We ran r2SCAN on orthorhombic ErAsSe [Pnma] (for T = 300 K) and found that its median heat-carrier speed in the most thermally conductive direction is 1.5 km/s and its median heat-carrier lifetime in the most thermally conductive direction is 9.1 ps. When tetragonal ReGaSi [P4/nmm] is calculated with r2SCAN, the Re phonon band center is 164 cm^-1, the Ga phonon band center is 185 cm^-1 and the Si phonon band center is 355 cm^-1. We ran r²SCAN+U+rVV10 on hexagonal CsNiCl3 [P6_3/mmc] (for T = 300 K) and found that its phononic part of the thermal conductivity is 1.9 W m-1 K-1, its κ_L (isotopically pure) is 2.0 W m-1 K-1, its lattice contribution to the thermal conductivity with 100 nm grains is 1.7 W m-1 K-1, its lattice thermal diffusivity (D_lat) is 1.3 mm²/s, its constant-volume volumetric heat capacity ρc_v is 1.52 MJ/(m³ K) and its heat-capacity-weighted mean anharmonic linewidth relative to frequency (%) is 3.3. When electrons in Hf2TeS6 [C2/m] is calculated with r²SCAN + spin-orbit coupling, the maximum PF/τ at 600 K with a Seebeck coefficient of at least 100 μV/K in magnitude is 17 ×10¹⁰ W/(m K² s).